According to DFT (LDA), Pt2GeSi (Pmma) has an average DOS within approximately ±0.2 eV of the Fermi level of 0.183 states/eV per atom.

According to rev-vdW-DF2, hexagonal close-packed Os(10-10) (t_film = 7.1 Å) has an average DOS within approximately ±0.2 eV of the Fermi level of 1.181 states/eV per atom.

At the r2SCAN+rVV10 level, InCu2Sb(11-20) (P-6m2, #187) (t_film = 12.6 Å) shows an average DOS within approximately ±0.2 eV of the Fermi level of 0.343 states/eV per atom.

At the DFT-PBEsol level, FeCoNi (I4mm, #107) shows an average DOS within approximately ±0.2 eV of the Fermi level of 1.133 states/eV per atom, an average v_F of 2.626 10⁵ m/s, a spin polarization P close to the Fermi level of -66.41 % and a maximum local spin moment of 2.494 μB.

At the DFT-PBEsol level, fcc Zn shows an average DOS within approximately ±0.2 eV of the Fermi level of 0.314 states/eV per atom.

According to DFT-PBE, TaPbSe2(11-20) (P-6m2, #187) (t_film = 5.2 Å) (remark: doubtful) has an average DOS within approximately ±0.2 eV of the Fermi level of 0.656 states/eV per atom.

According to rVV10, Mn2CdSi (P4/mmm, #123) has an average DOS within approximately ±0.2 eV of the Fermi level of 0.540 states/eV per atom, an average v_F of 3.982 10⁵ m/s, a spin polarization P close to the Fermi level of -34.03 % and a maximum local spin moment of 2.190 μB.

According to DFT-r2SCAN, a (111) film of Ag (about 10 Å thick, with Sn for the outermost Ag) (remark: doubtful) has an average DOS within approximately ±0.2 eV of the Fermi level of 0.476 states/eV per atom.

According to optB88-vdW, TiSi2-type TiGe2(100) (t_film = 3.8 Å) has an average DOS within approximately ±0.2 eV of the Fermi level of 0.661 states/eV per atom.

According to DFT (LDA), a (010) film of CoFe (about 10 Å thick ({110} on the underlying cubic axes)) has an average DOS within approximately ±0.2 eV of the Fermi level of 1.059 states/eV per atom, a spin polarization P close to the Fermi level of -65.15 % and a maximum local spin moment of 2.774 μB.

According to WC, Fe (Fm-3m, #225) (remark: doubtful) has an average DOS within approximately ±0.2 eV of the Fermi level of 1.602 states/eV per atom, an average v_F of 3.786 10⁵ m/s and a maximum local spin moment of 0.000 μB. In experiments on Fe (γ (fcc), Fm-3m), the ordered moment is 0.7 μB (for Fe, approximate, metastable γ-Fe at low temperature).

At the DFT-PBEsol level, a (111) slab of Cr (ca. 11 Å thick, outermost chromium exchanged for iron) (remark: doubtful) shows an average DOS within approximately ±0.2 eV of the Fermi level of 0.947 states/eV per atom, a spin polarization P close to the Fermi level of -11.08 % and a maximum local spin moment of 2.219 μB.

According to DFT-PBE, LaIrNiAs2(100) (P4/nmm, #129) (t_film = 8.7 Å) has an average DOS within approximately ±0.2 eV of the Fermi level of 0.650 states/eV per atom.

At the RPBE level, WVO4(100) (Cmmm, #65) (t_film = 13.3 Å) shows an average DOS within approximately ±0.2 eV of the Fermi level of 0.353 states/eV per atom, a spin polarization P close to the Fermi level of 61.39 % and a maximum local spin moment of 1.788 μB.

At the LDA (VWN) level, WNi (P4/mmm, #123) shows an average DOS within approximately ±0.2 eV of the Fermi level of 0.909 states/eV per atom.

At the DFT-PBEsol level, Ag2Ni3Sn2(001) (C2/m, #12) (t_film = 5.0 Å) shows an average DOS within approximately ±0.2 eV of the Fermi level of 0.877 states/eV per atom.

At the DFT-r2SCAN level, WMoGe2Si2(100) (C2/m, #12) (t_film = 16.0 Å) shows an average DOS within approximately ±0.2 eV of the Fermi level of 0.292 states/eV per atom.

At the PW91 level, a (010) slab of CoNiSi2 (thickness ≈ 12 Å, indices referred to the ordered cell, Ru substituted for the outermost Co) shows an average DOS within approximately ±0.2 eV of the Fermi level of 0.367 states/eV per atom.

At the DFT-PBEsol level, CoAg (P-6m2, #187) shows an average DOS within approximately ±0.2 eV of the Fermi level of 1.175 states/eV per atom, an average v_F of 3.026 10⁵ m/s, a spin polarization P close to the Fermi level of -74.45 %, a maximum local spin moment of 1.806 μB, a Voigt–Reuss–Hill shear modulus of 55.20 GPa and a VRH Young's modulus of 148.2 GPa.

According to DFT-PBEsol, Pd4Se(001) (P-42_1c, #114) (t_film = 8.5 Å) has an average DOS within approximately ±0.2 eV of the Fermi level of 0.750 states/eV per atom.

At the DFT-PBE level, rutile VO2(100) (t_film = 6.9 Å) shows an average DOS within approximately ±0.2 eV of the Fermi level of 0.414 states/eV per atom, a spin polarization P close to the Fermi level of 95.87 % and a maximum local spin moment of 1.099 μB.

According to DFT-PBE, LiMnS2(11-20) (R-3m, #166) (t_film = 3.5 Å) (remark: not the ground state) has an average DOS within approximately ±0.2 eV of the Fermi level of 0.271 states/eV per atom, a spin polarization P close to the Fermi level of 99.95 % and a maximum local spin moment of 3.509 μB.

According to DFT-r2SCAN, body-centered cubic Mo(110) (t_film = 8.9 Å) has an average DOS within approximately ±0.2 eV of the Fermi level of 0.878 states/eV per atom.

According to DFT-PBEsol, a (001) slab of ordered Ga0.2Al0.8 (slab thickness ca. 12 Å, Miller indices {311} in the underlying cubic lattice, Zn substitution at the outermost Al positions) (remark: doubtful) has an average DOS within approximately ±0.2 eV of the Fermi level of 0.414 states/eV per atom.

At the DFT-PBEsol level, SrAuSi3(100) (I4mm, #107) (t_film = 6.6 Å) shows an average DOS within approximately ±0.2 eV of the Fermi level of 0.481 states/eV per atom.

According to DFT-PBEsol, orthorhombic PtSi(001) (Pnma, #62) (t_film = 5.9 Å) has an average DOS within approximately ±0.2 eV of the Fermi level of 0.529 states/eV per atom.

At the DFT-PBEsol level, a (100) slab of ordered W0.4Mo0.6 (slab thickness ca. 13 Å, Miller indices {211} in the underlying cubic lattice, Co substitution at the outermost Mo positions) shows an average DOS within approximately ±0.2 eV of the Fermi level of 0.844 states/eV per atom.

At the DFT-r2SCAN level, the (11-20) surface of Ag2In (R3m) (7.6 Å film) (remark: doubtful) shows an average DOS within approximately ±0.2 eV of the Fermi level of 0.275 states/eV per atom.

According to WC, HfTa2C3 (P-3m1, #164) has an average DOS within approximately ±0.2 eV of the Fermi level of 0.271 states/eV per atom.

According to DFT-PBEsol, BiPd(10-10) (P6_3/mmc, #194) (t_film = 14.7 Å) has an average DOS within approximately ±0.2 eV of the Fermi level of 0.610 states/eV per atom.

At the DFT (LDA) level, MoAlB MAB phase(001) (Cmcm, #63) (t_film = 7.7 Å) shows an average DOS within approximately ±0.2 eV of the Fermi level of 0.506 states/eV per atom.

At the vdW-DF-cx level, TiMoN2(10-10) (P-3m1, #164) (t_film = 5.0 Å) shows an average DOS within approximately ±0.2 eV of the Fermi level of 0.533 states/eV per atom.